Calculated properties

Na migration by the vacancy mechanism in V2AlC [P63/mmc] (on Al's site, paired with a vacancy of Al) was studied in DFT-r2SCAN (remark: not checked against measurements), where its solute–vacancy binding energy (positive = attractive) equals -0.08 eV.